## triclinic Ti<sub>2</sub>ON<sub>2</sub> (space group P1, no. 1)
r²SCAN results
clamped-ion permittivity ε<sub>∞</sub> computed with the r2SCAN functional: 10.00

## orthorhombic Mn<sub>13</sub>Fe<sub>3</sub> (space group Amm2, no. 38)
r2SCAN+DMFT at 600 K with a fixed double counting, paramagnetic, with an assumed rate for phonons results
dc resistivity ρ at T = 600 K (DMFT): 105 micro-ohm cm
thermopower S (DMFT, PM phase, 600 K): -4 uV/K

## Heusler Co2FeSn (space group Fm-3m), (100) surface
r²SCAN results
work function Φ: 4.34 eV

## Zr2NiGe2 (space group C2/m)
isotropic Eliashberg theory in r2SCAN results
superconducting critical temperature T<sub>c</sub> (isotropic Migdal–Eliashberg, r2SCAN, with any spin–orbit coupling correction): 1.0 K

## tetragonal AgHg<sub>2</sub>InS<sub>4</sub> (space group I-42m, no. 121)
r²SCAN results
volume: 25.3 A^3/atom

## KTbGeS4 (space group P21), (10-4) surface
r²SCAN results
surface energy σ: 0.27 J m-2

## monoclinic Na<sub>2</sub>ZrS<sub>3</sub> (space group C2/m, no. 12)
a fit to the RPA's screening (on r2SCAN's bands) results
reciprocal screening length: 1.22 Å⁻¹

## orthorhombic KPbPS<sub>4</sub> (space group Pnma, no. 62)
r2SCAN+rVV10 results
modulus of elasticity in shear: 7 GPa
E-modulus: 19 GPa

## orthorhombic SiS (silicon monosulfide) (space group Cmcm, no. 63)
B3LYP results
volume: 38.2 A^3/atom

## tetragonal Tc<sub>3</sub>P (space group I-42m, no. 121)
r²SCAN results
modulus of elasticity in shear: 99 GPa
E-modulus: 266 GPa

## chalcopyrite-type zinc germanium phosphide
G₀W₀@r2SCAN (with r2SCAN's spin-orbit coupling added) results
calculated min. direct gap (G0W0, incl. SOC): 2.10 eV
lowest direct bandgap relative to the fundamental bandgap (one-shot GW with spin-orbit interaction): 0.11 eV

## I-copper tungsten selenide
vdW-DF-cx results
formation enthalpy: -0.25 eV per atom

## SrAuSi3 (space group I4mm)
r²SCAN results
modulus of elasticity in shear: 47 GPa
E-modulus: 119 GPa

## KIn5S8 (space group Cm)
an optimally tuned hybrid (PBE-based, with a spin-orbit correction) results
min. direct gap minus E<sub>g</sub> (optimally tuned hybrid DFT): 0.12 eV

## Cu2HgSiTe3S (space group Cm), (111) surface
r2SCAN+rVV10 results
surface energy σ: 0.48 J m-2

## Ni2Pd3 (space group C2/c), (15-1) surface
r²SCAN results
work function Φ: 4.80 eV

## CoInF6 (space group R-3)
r²SCAN results
bulk modulus B: 29 GPa

## cinnabar CdTe (space group P3221)
Boltzmann transport with scattering in proportion to the density of states (r2SCAN's bands fitted to HSE06's, with spin-orbit coupling) results
thermoelectric power for 10²¹ holes/cm³ at 600 K assuming a relaxation time inversely proportional to the density of states: 4 uV/K

## monoclinic Co<sub>7</sub>Al<sub>3</sub> (space group C2/m, no. 12)
r2SCAN, from the Fermi surface results
directionally averaged Drude plasma energy: 5.40 eV

## orthorhombic CaHfS<sub>3</sub> (calcium hafnium sulfide) (space group Pnma, no. 62)
G₀W₀@r2SCAN results
G0W0 onset of fast impact ionisation for electrons: 5.91 eV
calculated G0W0 quasiparticle gap used in the ionisation rate calculation: 2.67 eV
G_0W_0 lifetime τ<sub>e</sub> at E − E<sub>CBM</sub> = 15 eV: 0.53 fs

## rhombohedral ZnInAsS (space group R3m, no. 160)
perturbation theory (r2SCAN) results
AMSET input high-frequency relative permittivity: 8.4

## trigonal Sc<sub>3</sub>SbSe<sub>2</sub> (space group P-3m1, no. 164)
r²SCAN results
ratio of the two largest principal plasma energies (smaller/larger): 1
solar absorptance α<sub>s</sub> (flat surface): 53 %
light transmittance τ<sub>v</sub> of a layer of thickness 10 nm under daylight illumination: 51 %
−Re(ε)/Im(ε) at a wavelength of 633 nm: 0.00
reflectance (633 nm): 37 %
reflectivity difference ΔR between polarisations at λ = 633 nm: 4 points

## cubic cadmium sulfide (space group F-43m, no. 216)
derived from AMSET without the carriers' screening of phonons (r2SCAN's bands fitted to HSE06's, with spin-orbit coupling), and from the phonons' Boltzmann equation (r2SCAN) results
dimensionless figure of merit at 600 K, optimized over hole concentration, with the phonon thermal conductivity scaled from 300 K: 0.135

## rhombohedral Y<sub>2</sub>W<sub>2</sub>O<sub>7</sub> (space group R3m, no. 160)
r²SCAN results
magnetic moment per atom: 0.00 μB/atom

## AlSb (space group F-43m)
r2SCAN's bands fitted to HSE06's (with spin-orbit coupling) results
band-gap energy of the bands employed, from HSE06 with spin-orbit coupling (SOC): 1.56 eV

## tetragonal Sr<sub>2</sub>CuMnO<sub>3</sub>S (space group P4/nmm, no. 129)
r²SCAN results
remark: only rough, in a semimetal
ratio of the two largest principal plasma energies (smaller/larger): 1

## rhombohedral Ni<sub>3</sub>TeSe (space group R3, no. 146)
r2SCAN+rVV10, for the best-conducting or the mean polarisation results
remark: above a zero of ε1 at 0.44 eV that is too damped to count
ħω_p of the lowest plasmon (most conductive polarisation or polarisation average): 19.73 eV

## monoclinic Cs<sub>2</sub>SnSe<sub>3</sub> (11-1) surface (space group C2/m, no. 12)
r2SCAN+rVV10 results
VBM depth below vacuum: 4.64 eV

## LaBiSe (space group P4/nmm), temperature: 300, grain: 20
GGA-PBEsol results
PBEsol-BTE ratio of four-phonon to total scattering for heat-transporting modes at T = 300 K: 11.5 %
mean free path at which the normalised cumulative κ<sub>ph</sub> reaches 0.5 at 300 K in PBEsol BTE calculations: 18.5 nm

## defect chalcopyrite zinc gallium telluride (space group I-4, no. 82), temperature: 300
Boltzmann equation in PET-MAD, on a structure that the potential relaxed and DFT didn't results
relative coherence contribution to the lattice thermal conductivity at 300 K (BTE, machine-learned potential): 0.67 %
Γ<sub>4ph</sub>/Γ<sub>total</sub> of heat-carrying modes (300 K, BTE, ML potential): 7.2 %
Λ at κ<sub>cum</sub>/κ<sub>L</sub> = 0.5 (MLP-based phonon BTE, 300 K): 99.5 nm
a-axis lattice thermal conductivity at 300 K (BTE, machine-learned potential): 5.81 W m⁻¹ K⁻¹
lattice thermal conductivity κ<sub>b</sub> at 300 K from BTE calculations with an ML potential: 5.81 W m⁻¹ K⁻¹
phonon thermal conductivity along the c axis at 300 K from the BTE with an ML potential: 6.83 W m⁻¹ K⁻¹

## monoclinic MgZn<sub>2</sub>Te<sub>3</sub> (space group Cc, no. 9)
HSE06 with independent particles, at long wavelengths results
static birefringence Δn (HSE06, IPA): 0.006
HSE06 independent-particle refractive index in the long-wavelength limit: 2.50

## tetragonal yttrium pyrogermanate, temperature: 300
r²SCAN results
4-phonon to total scattering rate ratio for heat-carrying modes (phonon BTE, r2SCAN, 300 K): 9.0 %
Λ<sub>50</sub> at 300 K (phonon BTE, r2SCAN): 38.5 nm